[GW (G0W0 from PBE)] Tl2TeCl6 (Fm-3m): calculated smallest direct gap = 3.642 eV
[GGA-PBEsol] LiGaSTe (Pm), constrained to the InGaSTe lattice: calculated smallest direct gap = 0.584 eV